{"formula": "triclinic Al4SeS3H4", "sg": "P1", "xc": "rVV10", "remark": "doubtful: the cell and its end members may not have kept one structure", "ΔE_mix vs. P1 AlSeH and P1 AlSH [meV/atom]": 3.700}